r2SCAN predicts that the (211) surface of pyrochlore La2Ti2O7 (Fd-3m) has a surface energy per unit area of 1.3 J m-2.
r2SCAN+rVV10 predicts that monoclinic Sr2CdWO6 (P21/c) has a net magnetic moment μ of 0.0 μB/atom.
r2SCAN+U gives the monoclinic CoMn2AuO6(001) surface (C2/m) (on: cation) (remark: with the H2O and NH3 split) a H2O adsorption energy minus NH3 adsorption energy on a metal/metalloid cation of 0.76 eV.
a learned potential (on structures that it relaxed and DFT didn't) gives LaAlTeO6 (P-31c) (ion: O, by: vacancy, directions: 1) a ML-potential V_O hopping barrier E_mig for the easiest percolating pathway of 1.87 eV.